Within DFT-r2SCAN, Ag2CuLa3 [P4/mmm] is found to have a formation enthalpy of -0.21 eV per atom.

Co4Hf5Ru [P4/mmm] was studied in DFT-r2SCAN, where its formation enthalpy equals -0.49 eV per atom.

NiO2Rb3 [P4_2/mnm] was studied in r2SCAN+rVV10, where its formation enthalpy equals -1.15 eV per atom.

Within DFT-r2SCAN, Ag2F8LuNa [I422] is found to have a formation enthalpy of -2.64 eV per atom.

Within DFT-r2SCAN, ordered MnCo2Ga0.75Al0.25 [R-3m] is found to have a formation enthalpy of -0.26 eV per atom.

Experiment gives B2Ta (hexagonal, P6/mmm) a formation enthalpy of -209.3 kJ/mol. Within DFT-r2SCAN, B2Ta [I4_1/amd] is found to have a formation enthalpy of -0.67 eV per atom.

DyFe6O34P8Rb7 [P-1] was studied in r2SCAN+U, where its formation enthalpy equals -2.45 eV per atom.

Au2Mg7Sn [I4/mmm] was studied in DFT-r2SCAN, where its formation enthalpy equals -0.36 eV per atom.

GaZnZr [Pnma] was studied in DFT-r2SCAN, where its formation enthalpy equals -0.56 eV per atom.

LiNaPo [Pnma] was studied in r2SCAN+rVV10, where its formation enthalpy equals -0.99 eV per atom.

Within r2SCAN+rVV10, Cs3NbPo4 [I-43m] is found to have a formation enthalpy of -0.76 eV per atom.

MgRu4Sc5 [P4/mmm] was studied in DFT-r2SCAN, where its formation enthalpy equals -0.52 eV per atom.

H6Rb4Ru [R-3c] was studied in DFT-r2SCAN, where its formation enthalpy equals -0.24 eV per atom.

Au4Bi2Ge [P2_1/m] was studied in DFT-r2SCAN, where its formation enthalpy equals 0.06 eV per atom.

Within r2SCAN+rVV10, GeLa2Te [Pmmn] is found to have a formation enthalpy of -1.48 eV per atom.

Ag2Cl3Cs [Immm] was studied in r2SCAN+rVV10, where its formation enthalpy equals -1.23 eV per atom.

Cr4Ga3Mn2N3 [C2/c] was studied in DFT-r2SCAN, where its formation enthalpy equals -0.48 eV per atom.

O4PtS [Ibam] was studied in r2SCAN+rVV10, where its formation enthalpy equals -0.99 eV per atom.

When Pb(NH3)2Cl2 (phase not stated) is measured, the formation enthalpy is -544.8 kJ/mol. Within r2SCAN+rVV10, Pb(NH3)2Cl2 [C2/m] is found to have a formation enthalpy of -0.68 eV per atom.

Cu2MgSr8 [C2/m] was studied in DFT-r2SCAN, where its formation enthalpy equals 0.06 eV per atom.

Within r2SCAN+U, CuO6Ra2W [I4/mmm] is found to have a formation enthalpy of -2.41 eV per atom.

Within r2SCAN+rVV10, K3PaTe8 [I-42m] is found to have a formation enthalpy of -0.79 eV per atom.

Within r2SCAN+rVV10, C21H14F2OS [P2_1] is found to have a formation enthalpy of -0.13 eV per atom.

Y3Rh7Si4 [C2/m] was studied in DFT-r2SCAN, where its formation enthalpy equals -1.07 eV per atom.